We ran DFT-r2SCAN on YCoRu (Imma) and found that its max. atomic moment is 1.67 μ_B, its volume magnetization μ0M is 0.00 T, its modulus of the electron spin polarization P(EF) is 0.00 % and its FM stabilisation energy against the most favourable competing order is -19 meV per magnetic atom. We ran DFT-r2SCAN on Cr₂TiZrGe₂ (P2₁/m, monoclinic) and found that its max. atomic moment is 2.85 μ_B, its volume magnetization μ0M is 0.00 T, its modulus of the electron spin polarization P(EF) is 0.00 % and its FM stabilisation energy against the most favourable competing order is -234 meV per magnetic atom. We ran DFT-r2SCAN on Mn₂Tb₂O₅ (Cm, monoclinic) (remark: 4f moments left out) and found that its max. atomic moment is 4.04 μ_B, its volume magnetization μ0M is 0.00 T and its FM stabilisation energy against the most favourable competing order is -75 meV per magnetic atom. We ran r2SCAN+U+rVV10 on VSnGa₂O₄ (P1, triclinic) and found that its max. atomic moment is 1.50 μ_B, its volume magnetization μ0M is 0.00 T, its modulus of the electron spin polarization P(EF) is 0.00 % and its FM stabilisation energy against the most favourable competing order is -14 meV per magnetic atom. We ran r2SCAN+rVV10 on Mg5CrAs4 (P-3m1) (remark: the magnetic order is undecided) and found that its max. atomic moment is 3.50 μ_B, its volume magnetization μ0M is 0.02 T and its modulus of the electron spin polarization P(EF) is 30 %. When Mo₃HfO₆ (P1̄, triclinic) is calculated with DFT-r2SCAN (remark: the magnetic order is undecided), the max. atomic moment is 0.09 μ_B, the volume magnetization μ0M is 0.02 T, the modulus of the electron spin polarization P(EF) is 6 % and the FM stabilisation energy against the most favourable competing order is 1 meV per magnetic atom. When WV₂O₇ (P2₁, monoclinic) is calculated with r2SCAN+U+rVV10, the max. atomic moment is 0.87 μ_B, the volume magnetization μ0M is 0.22 T and the FM stabilisation energy against the most favourable competing order is 3 meV per magnetic atom. We ran r2SCAN+U on Mo₂Fe₂O₉ (Cmc2₁, orthorhombic) and found that its max. atomic moment is 3.67 μ_B, its volume magnetization μ0M is 0.00 T and its FM stabilisation energy against the most favourable competing order is -169 meV per magnetic atom. When IrRhMn (P4/mmm, tetragonal) is calculated with DFT-r2SCAN, the max. atomic moment is 3.61 μ_B, the volume magnetization μ0M is 0.00 T, the modulus of the electron spin polarization P(EF) is 0.00 % and the FM stabilisation energy against the most favourable competing order is -244 meV per magnetic atom. We ran DFT-r2SCAN on Ni₄CoZr (P6₃mc, hexagonal) and found that its max. atomic moment is 1.84 μ_B, its volume magnetization μ0M is 0.48 T, its modulus of the electron spin polarization P(EF) is 65 % and its FM stabilisation energy against the most favourable competing order is 25 meV per magnetic atom. We ran DFT-PBEsol on CoFeHfH₃ (C2, monoclinic) and found that its max. atomic moment is 1.33 μ_B, its volume magnetization μ0M is 0.00 T, its modulus of the electron spin polarization P(EF) is 0.00 % and its FM stabilisation energy against the most favourable competing order is -56 meV per magnetic atom. We ran r2SCAN+rVV10 on Fe₂SBr₂ (Cmc2₁, orthorhombic) and found that its max. atomic moment is 3.34 μ_B, its volume magnetization μ0M is 0.00 T and its FM stabilisation energy against the most favourable competing order is -78 meV per magnetic atom. We ran DFT-r2SCAN on AuRuTa₂ (P4/nmm, tetragonal) (remark: the magnetic order is undecided) and found that its max. atomic moment is 0.22 μ_B, its volume magnetization μ0M is 0.03 T, its modulus of the electron spin polarization P(EF) is 32 % and its FM stabilisation energy against the most favourable competing order is 0.0 meV per magnetic atom. When TaFe₂Ca₂N₅ (C2, monoclinic) is calculated with DFT-r2SCAN, the max. atomic moment is 3.16 μ_B, the volume magnetization μ0M is 0.00 T and the FM stabilisation energy against the most favourable competing order is -396 meV per magnetic atom. When AuCoMn₄ (P4₂/mmc, tetragonal) is calculated with DFT-r2SCAN, the max. atomic moment is 3.87 μ_B, the volume magnetization μ0M is 0.00 T, the modulus of the electron spin polarization P(EF) is 0.00 % and the FM stabilisation energy against the most favourable competing order is -179 meV per magnetic atom. We ran DFT-r2SCAN on U4Co4GaAl (P4/m) and found that its max. atomic moment is 1.62 μ_B, its volume magnetization μ0M is 0.42 T and its modulus of the electron spin polarization P(EF) is 12 %. When Gd2MoO5 (C2/m) is calculated with DFT-r2SCAN (remark: the magnetic order is undecided), the max. atomic moment is 6.87 μ_B, the volume magnetization μ0M is 0.00 T and the FM stabilisation energy against the most favourable competing order is -4 meV per magnetic atom. When FeInIrS5 (C2/m) is calculated with r2SCAN+rVV10 (remark: the magnetic order is undecided), the max. atomic moment is 3.41 μ_B, the volume magnetization μ0M is 0.02 T, the modulus of the electron spin polarization P(EF) is 59 % and the FM stabilisation energy against the most favourable competing order is -281 meV per magnetic atom. When Fe₁₂LaKO₂₀ (F23, cubic) is calculated with r2SCAN+U, the max. atomic moment is 3.65 μ_B, the volume magnetization μ0M is 0.00 T and the FM stabilisation energy against the most favourable competing order is -286 meV per magnetic atom. When SrMgVF6 (Cccm) is calculated with r2SCAN+U, the max. atomic moment is 2.22 μ_B, the volume magnetization μ0M is 0.00 T and the FM stabilisation energy against the most favourable competing order is -52.5 meV per magnetic atom. We ran DFT-r2SCAN on RuCrBa₂O₆ (P6₃mc, hexagonal) and found that its max. atomic moment is 2.40 μ_B and its volume magnetization μ0M is 0.51 T. When Pd₃Co₂ (R3̄m, rhombohedral) is calculated with DFT-r2SCAN, the max. atomic moment is 2.11 μ_B, the volume magnetization μ0M is 0.83 T, the modulus of the electron spin polarization P(EF) is 66 % and the FM stabilisation energy against the most favourable competing order is 7 meV per magnetic atom. When Mn₅Nb₂Ti₃ (Cm, monoclinic) is calculated with DFT-r2SCAN, the max. atomic moment is 2.94 μ_B, the volume magnetization μ0M is 0.15 T and the modulus of the electron spin polarization P(EF) is 8 %. When Co₂MnAs₂ (P2₁/m, monoclinic) is calculated with r2SCAN+rVV10, the max. atomic moment is 3.65 μ_B, the volume magnetization μ0M is 0.00 T, the modulus of the electron spin polarization P(EF) is 0.00 % and the FM stabilisation energy against the most favourable competing order is -15 meV per magnetic atom. When PdFeW₂ (Pmm2, orthorhombic) is calculated with DFT-r2SCAN, the max. atomic moment is 2.65 μ_B, the volume magnetization μ0M is 0.00 T, the modulus of the electron spin polarization P(EF) is 0.00 % and the FM stabilisation energy against the most favourable competing order is -83 meV per magnetic atom. We ran r2SCAN+rVV10 on RhVS4 (P21/c) and found that its max. atomic moment is 1.70 μ_B, its volume magnetization μ0M is 0.23 T, its modulus of the electron spin polarization P(EF) is 99 % and its FM stabilisation energy against the most favourable competing order is 4 meV per magnetic atom. When Pd₆Co₂B (Fm3̄m, cubic) is calculated with DFT-r2SCAN, the max. atomic moment is 2.48 μ_B, the volume magnetization μ0M is 0.00 T, the modulus of the electron spin polarization P(EF) is 0.00 % and the FM stabilisation energy against the most favourable competing order is -78 meV per magnetic atom. When Mo₆Ni₂N₉ (P6₃/mcm, hexagonal) is calculated with DFT-r2SCAN, the max. atomic moment is 1.38 μ_B, the volume magnetization μ0M is 0.00 T, the modulus of the electron spin polarization P(EF) is 0.00 % and the FM stabilisation energy against the most favourable competing order is -95 meV per magnetic atom. When Fe₂GeO₅ (P2₁/c, monoclinic) is calculated with DFT-r2SCAN, the max. atomic moment is 3.78 μ_B, the volume magnetization μ0M is 0.00 T and the FM stabilisation energy against the most favourable competing order is -223.9 meV per magnetic atom. When SnCrS₂ (P2/c, monoclinic) is calculated with DFT-r2SCAN, the max. atomic moment is 2.62 μ_B, the volume magnetization μ0M is 0.00 T, the modulus of the electron spin polarization P(EF) is 0.00 % and the FM stabilisation energy against the most favourable competing order is -7 meV per magnetic atom. We ran DFT-r2SCAN on Mn₂TiZrGe₂ (P6̄2m, hexagonal) and found that its max. atomic moment is 3.44 μ_B, its volume magnetization μ0M is 0.65 T, its modulus of the electron spin polarization P(EF) is 6 % and its FM stabilisation energy against the most favourable competing order is 109 meV per magnetic atom. When VMgSiO₄ (Imma, orthorhombic) is calculated with r2SCAN+U, the max. atomic moment is 2.14 μ_B, the volume magnetization μ0M is 0.00 T and the FM stabilisation energy against the most favourable competing order is -263 meV per magnetic atom.